Computed values

According to r²SCAN, a Ga atom (bonded to 4 O; 3.82 Å from the defect) at an O vacancy holding one H (charge -1; as H on metal; the missing O was bonded to 3 In and 1 Ga; nearest metals In at 2.1 Å, In at 2.3 Å, Ga at 2.4 Å, In at 2.6 Å and Ga at 3.7 Å) in amorphous InGaZnO4 (remark: such values missed their lab check; a learned potential made the glass; metals trap two of the electrons, and in HSE06 such forms are almost never as stable as charge +1) has a ⁷¹Ga quadrupolar coupling constant C_Q of -16.7 MHz and an asymmetry parameter of the nuclear quadrupole interaction of 0.68.
According to r²SCAN, a Ga atom (bonded to 4 O; 3.35 Å from the defect) at an O vacancy holding two H (charge +2; as one H on metal and a hydroxyl; the missing O was bonded to 4 Ga; nearest metals Ga at 1.8 Å, Ga at 2.1 Å, Ga at 2.2 Å, Ga at 2.4 Å and Ga at 3.3 Å) in amorphous Ga2O3 (remark: such values missed their lab check; a learned potential made the glass) has a ⁷¹Ga quadrupolar coupling constant C_Q of 21.9 MHz and an asymmetry parameter of the nuclear quadrupole interaction of 0.75.
According to HSE06 on r2SCAN geometries, a Ga atom (bonded to 5 O; 3.49 Å from the defect) at an O vacancy holding one H (charge +1; as H on metal; the missing O was bonded to 1 Ga and 3 Zn; nearest metals Ga at 1.7 Å, Zn at 2.1 Å, Zn at 2.1 Å, Zn at 2.3 Å and Ga at 3.0 Å) in amorphous multicomponent oxide with In, Ga and Zn cations in a mole ratio of 1:3:2 (remark: such values missed their lab check; a learned potential made the glass) has a ⁷¹Ga quadrupolar coupling constant C_Q of 25.0 MHz.
According to HSE06 on r2SCAN geometries, a Ga atom (bonded to 4 O; 3.83 Å from the defect) at an O vacancy (charge 0; the missing O was bonded to 2 In and 2 Ga; nearest metals Ga at 1.5 Å, Ga at 1.9 Å, In at 2.4 Å, In at 2.5 Å and Zn at 3.5 Å) in amorphous multicomponent oxide with In, Ga and Zn cations in a mole ratio of 4:2:3 (remark: such values missed their lab check; a learned potential made the glass; it may ionize in a larger cell) has a ⁷¹Ga quadrupolar coupling constant C_Q of -7.5 MHz.
At the HSE06 on r2SCAN geometries level, a Ga atom (bonded to 4 O; 3.65 Å from the defect) at an O vacancy holding one H (charge +1; as H on metal; the missing O was bonded to 3 In and 1 Ga; nearest metals In at 2.0 Å, Ga at 2.0 Å, In at 2.7 Å, In at 3.3 Å and Ga at 3.6 Å) in amorphous multicomponent oxide with In, Ga and Zn cations in a mole ratio of 2:1:1 (remark: such values missed their lab check; a learned potential made the glass) shows a ⁷¹Ga quadrupolar coupling constant C_Q of 18.9 MHz.
At the LAK on r2SCAN geometries level, a Ga atom (bonded to 4 O; 2.47 Å from the defect) at interstitial H (charge -1; as a hydroxyl; nearest metals Zn at 2.3 Å, Zn at 2.4 Å, Ga at 2.5 Å, In at 2.7 Å and In at 3.0 Å) in amorphous In-Ga-Zn oxide (In:Ga:Zn = 1:2:1) (remark: such values missed their lab check; a learned potential made the glass; metals trap two of the electrons, and in HSE06 such forms are almost never as stable as charge +1) shows a ⁷¹Ga quadrupolar coupling constant C_Q of -13.9 MHz.
At the r2SCAN with semicore states level, a Ga atom (bonded to 4 O at 1.79 to 1.87 Å) in amorphous In-Ga-Zn oxide (In:Ga:Zn = 1:1:4) (defect-free, quenched sample 1) (remark: such values missed their lab check; a learned potential made the glass) shows a ⁷¹Ga quadrupolar coupling constant C_Q of -14.7 MHz.
At the HSE06 on r2SCAN geometries level, a Ga atom (bonded to 4 O; 2.41 Å from the defect) at interstitial H (charge -1; as H on metal; nearest metals Ga at 1.6 Å, Ga at 2.4 Å, Zn at 2.4 Å, Zn at 2.9 Å and In at 3.2 Å) in amorphous multicomponent oxide with In, Ga and Zn cations in a mole ratio of 5:1:6 (remark: such values missed their lab check; a learned potential made the glass; usually not the lowest form at this charge) shows a ⁷¹Ga quadrupolar coupling constant C_Q of -18.8 MHz.
At the HSE06 on r2SCAN geometries level, a Ga atom (neighbours O at 1.84, 1.85 and 1.87 Å; H at 1.59 Å; nearest metal Ga at 3.08 Å; 1.59 Å from the defect) at an O vacancy holding two H (charge 0; as two H on metals; the missing O was bonded to 2 In and 1 Ga; nearest metals Ga at 1.8 Å, In at 2.1 Å, In at 2.4 Å, Ga at 3.4 Å and Zn at 3.5 Å) in amorphous multicomponent oxide with In, Ga and Zn cations in a mole ratio of 3:1:2 (remark: such values missed their lab check; a learned potential made the glass; the sign means little, as η is near 1) shows a ⁷¹Ga quadrupolar coupling constant C_Q of -11.8 MHz and an asymmetry parameter of the nuclear quadrupole interaction of 0.92.
According to r2SCAN with semicore states, a Ga atom (bonded to 4 O at 1.82 to 1.88 Å) (the lower in coupling of 2 such) in amorphous GaZnO_x (Ga/Zn = 1/2) (defect-free quenched configuration #2) (remark: such values missed their lab check; a learned potential made the glass) has a ⁷¹Ga quadrupolar coupling constant C_Q of 8.8 MHz.
At the r²SCAN level, a Ga atom (bonded to 5 O; 2.56 Å from the defect) at interstitial H (charge +1; as a hydroxyl; nearest metals Ga at 2.5 Å, Ga at 2.5 Å, Zn at 2.5 Å, Zn at 2.5 Å and Ga at 2.6 Å) in amorphous GaZnO_x (Ga/Zn = 5/1) (remark: such values missed their lab check; a learned potential made the glass; includes a lasting rearrangement of the glass) shows a ⁷¹Ga quadrupolar coupling constant C_Q of -17.7 MHz and an asymmetry parameter of the nuclear quadrupole interaction of 0.05.
At the LAK on r2SCAN geometries level, a Ga atom (bonded to 5 O; to 6 O without the defect; 2.47 Å from the defect) at interstitial H (charge -1; as a hydroxyl; nearest metals Ga at 2.5 Å, In at 2.5 Å, Ga at 2.5 Å, Ga at 2.8 Å and In at 2.9 Å) in amorphous InGaO_x (In/Ga = 1/5) (remark: such values missed their lab check; a learned potential made the glass; metals trap two of the electrons, and in HSE06 such forms are almost never as stable as charge +1; the sign means little, as η is near 1) shows a ⁷¹Ga quadrupolar coupling constant C_Q of -26.3 MHz.
At the LAK on r2SCAN geometries level, a Ga atom (bonded to 4 O; 3.46 Å from the defect) at interstitial H (charge -1; as a hydroxyl; nearest metals Ga at 2.4 Å, In at 2.4 Å, Zn at 2.6 Å, In at 2.8 Å and In at 3.1 Å) in amorphous In-Ga-Zn oxide (In:Ga:Zn = 10:1:1) (remark: such values missed their lab check; a learned potential made the glass; metals trap two of the electrons, and in HSE06 such forms are almost never as stable as charge +1; includes a lasting rearrangement of the glass; the sign means little, as η is near 1) shows a ⁷¹Ga quadrupolar coupling constant C_Q of -16.6 MHz.
According to LAK on r2SCAN geometries, a Ga atom (with a share of the trapped electrons; neighbours O at 1.87, 1.90 and 1.97 Å; nearest metal In at 2.75 Å; 1.62 Å from the defect) at an O vacancy (charge 0; the missing O was bonded to 2 In and 1 Ga; nearest metals Ga at 1.6 Å, In at 1.9 Å, In at 2.4 Å, Ga at 3.0 Å and Ga at 3.4 Å) in amorphous InGaO_x (In/Ga = 1/2) (remark: such values missed their lab check; a learned potential made the glass) has a ⁷¹Ga quadrupolar coupling constant C_Q of 23.2 MHz and an asymmetry parameter of the nuclear quadrupole interaction of 0.70.
According to HSE06 on r2SCAN geometries, a Ga atom (bonded to 4 O at 1.82 to 1.93 Å) in amorphous multicomponent oxide with In, Ga and Zn cations in a mole ratio of 1:4:1 (defect-free quenched configuration #1) (remark: such values missed their lab check; a learned potential made the glass) has a ⁷¹Ga quadrupolar coupling constant C_Q of 10.6 MHz.
At the r2SCAN with semicore states level, a Ga atom (bonded to 4 O at 1.85 to 1.87 Å) in amorphous GaZnO_x (Ga/Zn = 2/1) (defect-free quenched configuration #2) (remark: such values missed their lab check; a learned potential made the glass) shows a ⁷¹Ga quadrupolar coupling constant C_Q of 13.7 MHz.
According to LAK on r2SCAN geometries, a Ga atom (bonded to 4 O at 1.82 to 1.90 Å) (the higher in coupling of 2 such) in amorphous InGaO_x (In/Ga = 1/1) (defect-free quenched configuration #4) (remark: such values missed their lab check; a learned potential made the glass) has a ⁷¹Ga quadrupolar coupling constant C_Q of 24.5 MHz.
According to HSE06 on r2SCAN geometries, a Ga atom (bonded to 4 O; 3.87 Å from the defect) at interstitial H (charge -1; as H on metal; nearest metals Zn at 1.6 Å, Ga at 2.2 Å, Ga at 2.4 Å, Ga at 2.9 Å and Ga at 3.0 Å) in amorphous GaZnO_x (Ga/Zn = 1/1) (remark: such values missed their lab check; a learned potential made the glass; usually not the lowest form at this charge) has a ⁷¹Ga quadrupolar coupling constant C_Q of 8.5 MHz.
At the r²SCAN level, a Ga atom (bonded to 4 O; 2.42 Å from the defect) at interstitial H (charge -1; as H on metal; nearest metals Ga at 1.6 Å, Ga at 2.4 Å, In at 2.4 Å, Zn at 2.5 Å and Zn at 3.2 Å) in amorphous In-Ga-Zn oxide (In:Ga:Zn = 1:1:2) (remark: such values missed their lab check; a learned potential made the glass; usually not the lowest form at this charge) shows a ⁷¹Ga quadrupolar coupling constant C_Q of -15.0 MHz and an asymmetry parameter of the nuclear quadrupole interaction of 0.59.
According to LAK on r2SCAN geometries, a Ga atom (bonded to 4 O; 3.43 Å from the defect) at an O vacancy holding one H (charge +1; as H on metal; the missing O was bonded to 3 In and 1 Ga; nearest metals In at 2.1 Å, In at 2.4 Å, In at 2.5 Å, Ga at 3.2 Å and Ga at 3.4 Å) in amorphous In-Ga oxide (In:Ga = 3:1) (remark: such values missed their lab check; a learned potential made the glass; includes a lasting rearrangement of the glass) has a ⁷¹Ga quadrupolar coupling constant C_Q of 16.0 MHz.